Computed values

Task: estimate the r2SCAN+rVV10 result for C5H8FNO2 [P2_12_12_1].
Answer: E above hull 201 meV per atom, cohesive energy 4.55 eV/atom and crystallographic density D_x 1.65 g cm⁻³